Simulation summary

We ran PBEsol on Hf₂Si₅C₇ (R3m) and found that its me* is 0.47 m_0.

We ran SG4 on Nb2Sn3SSe9 (P3m1) (+3% biaxial strain in the (0001) plane) and found that its D(E) averaged from about 0.4 eV below to about 0.4 eV above EF is 0.352 states/eV per atom.

When Ni₃Pd₂PtFe₄ (P4mm) is calculated with PBEsol, the atomic volume is 12 Å^3/atom.

We ran PET-OMAD-S (machine-learned potential) on Al₂Sr (P6/mmm) (constrained to the SrGa₂ lattice) and found that its incompressibility is 54 GPa.